tetragonal Sc4Hf3Os5 (P4/mmm) by r²SCAN → E_form -0.59 eV atom⁻¹
tetragonal BaCaVO4 (P4/nmm) by r2SCAN+U → E_form -2.97 eV atom⁻¹
monoclinic Ag3CoF6 (P21/c) by r2SCAN+U → crystallographic density Dx 6.03 g/cm^3
monoclinic Te3I2 (C2/m) by r2SCAN+D4 → crystallographic density Dx 5.56 g/cm^3, E_hull (compound itself excluded from the hull) 197 meV/atom, DOS at EF 0.57 per eV per atom
VFeSi (Pnma) by r²SCAN → crystallographic density Dx 6.03 g/cm^3, E_hull (compound itself excluded from the hull) 14 meV/atom, E_coh per atom 5.09 eV atom⁻¹, DOS at EF 0.52 per eV per atom
cubic LuIr2 (Fd-3m) by r²SCAN → magnetic moment 0.00 μ_B/atom
tetragonal Mn2FeIrAs2 (P-4m2) by r²SCAN → mean atomic volume 15.3 Å³ per atom
cubic EuIr2 (Fd-3m) by GGA-PBE → crystallographic density Dx 15.90 g/cm^3, E_hull (compound itself excluded from the hull) -164 meV/atom, E_coh per atom 6.07 eV atom⁻¹, DOS at EF 1.76 per eV per atom
monoclinic CuGa2Se3Br (Cm) by r2SCAN+rVV10 → mean atomic volume 24.1 Å³ per atom
orthorhombic RbYHgTe3 (Cmcm) by r²SCAN → E_form -1.17 eV atom⁻¹
Li3NiSbO5 (P-1) by r2SCAN+U (remark: the magnetic order is undecided) → magnetic moment 0.00 μ_B/atom
rhombohedral CoAlH6 (R-3) by r²SCAN → E_form 0.07 eV atom⁻¹